DFT results

[HSE06] Rh₈Ni in I4/mmm, (001) surface plane, film 3.8 angstroms in thickness: theoretical band gap = 0.00 eV